DFT results

[DFT (r2SCAN)] B2 PdCu (Pm-3m, No. 221): Drude plasma frequency = 6.0 eV, square root of the mean-square Fermi velocity = 0.53 ×10⁶ m/s, ħω_ln = 13 meV, Allen–Dynes root-mean-square phonon frequency ω2 = 17 meV, electron-phonon coupling constant λ times mean square phonon energy = 28 meV², phonon energy at 50% of the integrated e-ph coupling strength λ = 14 meV
[hybrid DFT (HSE06)] tusionite (MnSn(BO3)2): high-frequency relative permittivity = 3.30, optical refractive index = 1.82, optical birefringence = 0.109, electronic zero-frequency reflectivity R(0) = 0.084, high-frequency polarizability α∞ = 10.5 Å³ per formula unit [measured: refractive index = 1.854 (tusionite, at 589 nm)]
[DFT (r2SCAN)] tetragonal Sr3W2N6 (I4/mmm, No. 139): minimum tungsten–nitrogen bond distance d_min = 1.81 angstrom, minimum strontium–nitrogen bond distance d_min = 2.65 angstrom
[HSE06 with spin–orbit coupling] trigonal YCuZnAs2 (P3m1, No. 156), electrons in the conduction band: thermopower at 600 K for a doping level of 1e+18 cm⁻³ = -209 μV K⁻¹, thermopower at 600 K for a doping level of 1e+19 cm⁻³ = -406 μV K⁻¹, thermopower at 600 K for a doping level of 1e+20 cm⁻³ = -233 μV K⁻¹, thermopower at 600 K for a doping level of 1e+21 cm⁻³ = -104 μV K⁻¹